Computed values

Within PBE0-D3(BJ), gaseous [ZrMe4]2 is found to have a shortest Zr-C distance, centre to ligand of 2.221 Å, a maximum centre–ligand Zr–C bond distance of 2.450 Å, an IAO net atomic charge on the central zirconium atom of 1.41 e, an atoms-in-molecules (AIM) charge of the central Zr atom of 2.22 e and an interatomic distance between the two central atoms of 3.193 Å.
gaseous Zr(MeCp)(OEt)3 was studied in PBE0-D3(BJ), where its shortest Zr-C distance, centre to ligand equals 2.532 Å, its maximum centre–ligand Zr–C bond distance equals 2.560 Å, its central-atom-to-ligand Zr-O distance equals 1.934 Å, its IAO net atomic charge on the central zirconium atom equals 1.51 e and its atoms-in-molecules (AIM) charge of the central Zr atom equals 2.50 e.
gaseous ZrCpBr⁻ (quartet, anion of: bromo(cyclopentadienyl)zirconium) was studied in ωB97X-D3(BJ) (remark: a ground state's spin is unsure), where its shortest centre–ligand Zr–C bond distance equals 2.447 Å, its max. central atom-ligand distance d(Zr-C) equals 2.452 Å, its interatomic distance d(Zr-Br) equals 2.630 Å and its ∠Br–Zr–Cp equals 179 °.
Within ωB97X-D3(BJ), gaseous ZrCpH3⁺ (doublet, rearranged, cation of: (cyclopentadienyl)trihydridozirconium) is found to have a minimum interatomic separation between Zr and C of 2.379 Å and a minimum interatomic separation between Zr and H of 1.814 Å.